Formula  Space group  Case  Method  Surface relaxation Δz of the outer Zr atoms (relative to the slab center, outward positive) [Å]
tetragonal Sb1 Tb1 Zr1  #139  (101) slab, terminated by half a plane of Zr over Tb  r2SCAN+rVV10  -0.22